- Hf2ZrGe2 in P4/mbm: DFT-r2SCAN magnetization M 0.00 μB per atom
- monoclinic Ir₃Si₅ in P2₁/c, No. 14, Feᵢ defect: the study of a defect (r²SCAN, against HSE06's band edges) formation energy of the defect with the Fermi level at mid-gap, under growth conditions that favour it 1.21 eV, formation energy of the interstitial with the Fermi level at midgap, referenced to the pure element 1.04 eV